{"formula": "(2×1)-reconstructed Si(100) surface with each dimer atom capped by a single H", "case": "etch step I2(g) → I (held as an anion, near the surface but with no covalent bond to it) + I (on a further Si), with the surface's Si-Si parted, and Si-H formed (the first reaction of I2 near the Si-Si back bond of (*Si)SiI3; once the site has reacted with 2 HI), computational cell spanning 1.18 nm² in the surface plane", "xc": "r²SCAN+rVV10", "remark": "the saddle covers only part of the step", "outward dipole moment of the cell at the TS relative to the unreacted surface [e Å]": -0.76}
{"formula": "Si0.5Ge0.5(100) with coadsorbed OH (on every dimer Si) and H (on every dimer Ge) in an alternating-side pattern along the row", "case": "etch step (*Ge)(*GeH)(*Si)Si(OH) + HF(g) + H2O(g) → (*Ge)(*Si)SiF(OH) + *GeH2 + H2O(g) (HF breaking the Si-Ge dimer bond, with H2O as the proton's relay), 1.22 nm² surface cell, reaction at Si breaking its 2.46 Å bond, initial-state bond distances 1.66 Å (O), 2.36 Å (Si), 2.40 Å (Ge) and 2.46 Å (Ge)", "xc": "r²SCAN+rVV10", "remark": "one random arrangement of the alloy", "shift in the out-of-plane dipole per cell relative to the pre-step surface (positive toward vacuum, after reaction and loss of any volatile product) [e Å]": -0.07}